Within r2SCAN+SOC, rhombohedral W2MoHf3N6 (R32, No. 155) is found to have a DOS within ~0.4 eV of E_F of 0.394 states/eV per atom.